Computed values

compound  case  method  remark  result
wurtzite-structure AlN with 8.33% of its cation sites occupied by La  ε = +2% (biaxial), (0001) film, Al44La4N48 SQS supercell, collective wurtzite-to-wurtzite inversion via the layered-hexagonal geometry  HSE06 on r²SCAN+rVV10 geometries  -  calculated bandgap energy (at the transition state) 3.53 eV
Ab Bc-stacked BN bilayer at 0° twist  4 GPa pressure applied perpendicular to the layers, first letter is the lowest site, anion sites in capitals  HSE06 on r²SCAN+rVV10 geometries  not checked against measurements  calculated bandgap energy 5.72 eV
wurtzite-structure AlN with 25% of its cation sites occupied by Gd  σ = 0, Al36Gd12N48 SQS (one configuration), lowest path found for P reversal of 48 f.u., no constraint on the path  HSE06 on r²SCAN+rVV10 geometries  4f levels left out  calculated bandgap energy (at the transition state) 3.52 eV
polar orthorhombic (Pca21) Hf0.5Zr0.5O2  clamped to the polar phase's (001) plane at +3% biaxial strain, in its own lowest orientation, one quasi-random Hf16Zr16O64 cell  r2SCAN  not checked against measurements  calculated bandgap energy 4.55 eV
Al-substituted rutile TiO2 (8-f.u. supercell, 2 Al_Ti, 1 oxygen vacancy)  lowest arrangement found, (101) film strained 50% of the way to the lattice of RuO2, space group P1  r²SCAN+rVV10  not checked against measurements  calculated bandgap energy 2.57 eV
perovskite BaTiO3 with 1 Ca for Ti and 1 O vacancy in 8 formula units  lowest arrangement found, stress-free, space group P1  PBEsol  not checked against measurements; a lower form of the perovskite cell exists; functionals give different space groups  calculated bandgap energy 2.27 eV
4-layer stack of InSe in AbbA CaaC AbbA BccB stacking  anion positions in capital letters, lowest atomic plane first  HSE06 on r²SCAN+rVV10 geometries  not checked against measurements  calculated bandgap energy 1.51 eV
non-polar orthorhombic (Pbcn) HfO2  clamped to the polar phase's (011) plane at +3% biaxial strain, in its own lowest orientation  HSE06 on r²SCAN+rVV10 geometries  not checked against measurements  calculated bandgap energy 6.26 eV
rutile TiO2 supercell (8 formula units) with 4 Al and 4 Ta substituting for Ti atoms  space group P-421m, lowest-energy configuration sampled, fully relaxed at zero pressure  DD-PBE0 on r²SCAN+rVV10 geometries  not checked against measurements  calculated bandgap energy 4.74 eV
wurtzite AlN with Lu on 16.7% of the cation sites  (0001) film at -2% biaxial strain, one quasi-random Al40Lu8N48 cell, uniform polarization reversal through the layered hexagonal structure  HSE06 on r²SCAN+rVV10 geometries  -  calculated bandgap energy (at the transition state) 3.55 eV
La,Nb-codoped polar orthorhombic ZrO2 (Pca2₁) with 6.25% La and 6.25% Nb on the cation sites  zero external stress, single Zr28La2Nb2O64 SQS cell, concerted ferroelectric switching via tetragonal geometry  HSE06 on r²SCAN+rVV10 geometries  -  calculated bandgap energy (at the transition state) 4.85 eV
Pca2₁ ZrO2 with 12.5% Nd on cation sites, compensated by vacancies on 3.12% of O sites  fully relaxed, single Zr28Nd4O62 SQS  HSE06 on r²SCAN+rVV10 geometries  not checked against measurements; the polar phase is strongly distorted; 4f levels left out  calculated bandgap energy (counting any defect levels) 5.20 eV
Al-substituted rutile TiO2 (16-f.u. supercell, 2 Al_Ti, 1 oxygen vacancy)  (101) film strained to lattice-match MoO2, minimum-energy configuration among those sampled, P1 space group  HSE06 on r²SCAN+rVV10 geometries  not checked against measurements; the rutile cell can't hold a distortion that may lower it; for one orientation of the dopants  calculated bandgap energy 3.72 eV
HfO2 with the monoclinic P21/c structure and 6.25% cationic substitution by Te  fully relaxed, single Hf30Te2O64 SQS  HSE06  not checked against measurements  calculated bandgap energy (counting any defect levels) 4.77 eV
centrosymmetric orthorhombic (Pbcn) HfO2 with Al dopants on 6.25% of the metal sites and dopant-compensating vacancies on 1.56% of the O sites  εxx = εyy = +1% referred to the polar phase's (111) plane, this phase's own lowest-energy orientation, one SQS realization, Hf30Al2O63  r2SCAN  not checked against measurements  calculated bandgap energy (counting any defect levels) 4.56 eV
P42/nmc-phase ZrO2 whose cation sites are 9.38% Co and whose O sites are 4.69% vacant, the vacancies compensating the dopant  fully relaxed, single Zr29Co3O61 SQS  r2SCAN  not checked against measurements  calculated bandgap energy (counting any defect levels) 1.59 eV